formula & symmetry & functional & onset of direct absorption at 1 per μm [eV] & calculated onset above band gap [eV] & onset of direct absorption at 10 per μm [eV] & direct absorption at 589 nm [per μm] & efficiency of an ideal solar cell 0.5 μm thick by direct absorption [%] \\
\hline
TlH$_3$F$_4$ & #167 & r²SCAN shifted to the HSE06 gap & 6.77 & 0.51 & 6.82 & 0.00 & 0.0 \\
MnInSnCl₅ & C2/c, monoclinic & r²SCAN+U+rVV10 shifted to the HSE06 gap & 4.01 & 0.23 & 4.09 & 0.00 & 0.0 \\